First-principles data

Within r²SCAN, an O atom (bonded to 3 In and 1 Zn at 2.01 to 2.37 Å) in amorphous indium zinc oxide with an atomic In:Zn ratio of 2:1 (defect-free, melt-quenched sample 1) (remark: such values missed their lab check; a learned potential made the glass) is found to have a quadrupole coupling C_Q of ¹⁷O of 1.66 MHz and a field-gradient asymmetry η of 0.25.

Within r²SCAN, an O atom (bonded to 3 Ga; 2.54 Å from the defect) at interstitial H (charge +1; as a hydroxyl; nearest metals Ga at 2.4 Å, Ga at 2.5 Å, Ga at 2.6 Å, Ga at 2.6 Å and Ga at 2.7 Å) in a-Ga2O3 (remark: such values missed their lab check; a learned potential made the glass) is found to have a quadrupole coupling C_Q of ¹⁷O of 4.55 MHz and a field-gradient asymmetry η of 0.68.

Within HSE06 on r2SCAN geometries, an O atom (bonded to 1 In and 2 Ga; 1.90 Å from the defect) at an O vacancy holding two H (charge +2; as one H on metal and a hydroxyl; the missing O was bonded to 2 In and 1 Ga; nearest metals Ga at 1.9 Å, In at 2.3 Å, In at 2.3 Å, Ga at 3.6 Å and In at 3.7 Å) in amorphous indium gallium oxide with an atomic In:Ga ratio of 1:1 (remark: such values missed their lab check; a learned potential made the glass) is found to have a quadrupole coupling C_Q of ¹⁷O of 4.99 MHz.

Within r²SCAN, an O atom (bonded to 1 Ga and 3 Zn; 3.55 Å from the defect) at interstitial H (charge -1; as H on metal; nearest metals Zn at 1.7 Å, Zn at 1.9 Å, Zn at 2.3 Å, Zn at 2.8 Å and Zn at 3.0 Å) in amorphous gallium zinc oxide with an atomic Ga:Zn ratio of 1:1 (remark: such values missed their lab check; a learned potential made the glass; usually not the lowest form at this charge; includes a lasting rearrangement of the glass) is found to have a quadrupole coupling C_Q of ¹⁷O of -3.24 MHz and a field-gradient asymmetry η of 0.56.

An O atom (bonded to 1 In, 1 Ga and 1 Zn; to 2 In, 1 Ga and 1 Zn without the defect; 2.65 Å from the defect) at interstitial H (charge +1; as a hydroxyl; nearest metals Zn at 2.5 Å, Zn at 2.6 Å, Zn at 2.6 Å, In at 2.7 Å and In at 3.2 Å) in reduced-density amorphous InGaZnO4 (ρ = 5.24 g cm⁻³) was studied in r²SCAN (remark: such values missed their lab check; a learned potential made the glass; includes a lasting rearrangement of the glass), where its quadrupole coupling C_Q of ¹⁷O equals 4.79 MHz and its field-gradient asymmetry η equals 0.38.

Within r²SCAN, an O atom (bonded to 1 In and 3 Zn; 3.18 Å from the defect) at interstitial H (charge -1; as H on metal; nearest metals Zn at 1.7 Å, Zn at 1.7 Å, Ga at 2.8 Å, Zn at 3.0 Å and In at 3.1 Å) in In-Ga-Zn oxide (amorphous, 5:1:6 metal atomic ratio) (remark: such values missed their lab check; a learned potential made the glass; usually not the lowest form at this charge) is found to have a quadrupole coupling C_Q of ¹⁷O of -2.24 MHz and a field-gradient asymmetry η of 0.62.

Within HSE06 on r2SCAN geometries, an O atom (bonded to 2 In and 2 Ga; 3.11 Å from the defect) at interstitial H (charge -1; as a hydroxyl; nearest metals Ga at 2.5 Å, Ga at 2.6 Å, Ga at 2.6 Å, Ga at 2.6 Å and In at 2.6 Å) in amorphous In-Ga-Zn oxide (In:Ga:Zn = 1:2:1) (remark: such values missed their lab check; a learned potential made the glass; metals trap two of the electrons, and in HSE06 such forms are almost never as stable as charge +1) is found to have a quadrupole coupling C_Q of ¹⁷O of 1.78 MHz.

An O atom (bonded to 1 In and 3 Zn; 3.23 Å from the defect) at interstitial H (charge +1; as a hydroxyl; nearest metals Zn at 2.3 Å, Ga at 2.5 Å, Zn at 2.5 Å, In at 2.6 Å and Zn at 2.9 Å) in In-Ga-Zn oxide (amorphous, 1:1:4 metal atomic ratio) was studied in HSE06 on r2SCAN geometries (remark: such values missed their lab check; a learned potential made the glass; includes a lasting rearrangement of the glass), where its quadrupole coupling C_Q of ¹⁷O equals 1.44 MHz.

Within LAK on r2SCAN geometries, an O atom (bonded to 1 In, 1 Ga and 1 Zn; 3.58 Å from the defect) at interstitial H (charge -1; as H on metal; nearest metals Ga at 1.6 Å, Ga at 2.1 Å, Zn at 2.9 Å, Ga at 3.2 Å and Ga at 3.2 Å) in In-Ga-Zn oxide (amorphous, 2:1:2 metal atomic ratio) (remark: such values missed their lab check; a learned potential made the glass; usually not the lowest form at this charge) is found to have a quadrupole coupling C_Q of ¹⁷O of 4.29 MHz.

An O atom (bonded to 1 In and 2 Ga; 3.93 Å from the defect) at an O vacancy holding two H (charge 0; as two H on metals; the missing O was bonded to 3 In; nearest metals In at 1.9 Å, In at 2.2 Å, In at 2.3 Å, Zn at 2.9 Å and Zn at 3.2 Å) in In-Ga-Zn oxide (amorphous, 4:2:3 metal atomic ratio) was studied in r²SCAN (remark: such values missed their lab check; a learned potential made the glass), where its quadrupole coupling C_Q of ¹⁷O equals 5.37 MHz and its field-gradient asymmetry η equals 0.20.

Within r²SCAN, an O atom (bonded to 2 Ga; 2.65 Å from the defect) at interstitial H (charge -1; as H on metal; nearest metals Ga at 1.5 Å, Ga at 1.9 Å, Ga at 3.1 Å, Ga at 3.6 Å and In at 3.8 Å) in In-Ga-Zn oxide (amorphous, 2:3:1 metal atomic ratio) (remark: such values missed their lab check; a learned potential made the glass; usually not the lowest form at this charge; includes a lasting rearrangement of the glass) is found to have a quadrupole coupling C_Q of ¹⁷O of -5.21 MHz and a field-gradient asymmetry η of 0.61.

An O atom (bonded to 1 In, 1 Ga and 2 Zn; 2.82 Å from the defect) at interstitial H (charge +1; as a hydroxyl; nearest metals Zn at 2.3 Å, Zn at 2.5 Å, In at 2.7 Å, Ga at 2.9 Å and Ga at 3.0 Å) in In-Ga-Zn oxide (amorphous, 2:2:1 metal atomic ratio) was studied in LAK on r2SCAN geometries (remark: such values missed their lab check; a learned potential made the glass; includes a lasting rearrangement of the glass), where its quadrupole coupling C_Q of ¹⁷O equals 2.51 MHz.

Within HSE06 on r2SCAN geometries, an O atom (bonded to 4 In at 2.10 to 2.41 Å) in In-Ga-Zn oxide (amorphous, 2:1:1 metal atomic ratio) (defect-free, melt-quenched sample 5) (remark: such values missed their lab check; a learned potential made the glass) is found to have a quadrupole coupling C_Q of ¹⁷O of 1.93 MHz.

An O atom (bonded to 1 In and 3 Zn at 1.96 to 2.13 Å) (the higher in coupling of 2 such) in amorphous indium zinc oxide with an atomic In:Zn ratio of 1:3 (defect-free, melt-quenched sample 4) was studied in r²SCAN (remark: such values missed their lab check; a learned potential made the glass), where its quadrupole coupling C_Q of ¹⁷O equals 2.74 MHz and its field-gradient asymmetry η equals 0.27.

Within r²SCAN, an O atom (bonded to 4 In at 2.10 to 2.24 Å) in In-Ga-Zn oxide (amorphous, 4:1:1 metal atomic ratio) (defect-free, melt-quenched sample 2) (remark: such values missed their lab check; a learned potential made the glass) is found to have a quadrupole coupling C_Q of ¹⁷O of -1.96 MHz and a field-gradient asymmetry η of 0.36.

An O atom (bonded to 1 In, 1 Ga and 2 Zn; 2.85 Å from the defect) at interstitial H (charge +1; as a hydroxyl; nearest metals Ga at 2.4 Å, Zn at 2.7 Å, Zn at 2.8 Å, Zn at 2.9 Å and Ga at 3.0 Å) in In-Ga-Zn oxide (amorphous, 3:1:1 metal atomic ratio) was studied in r²SCAN (remark: such values missed their lab check; a learned potential made the glass), where its quadrupole coupling C_Q of ¹⁷O equals 2.87 MHz and its field-gradient asymmetry η equals 0.51.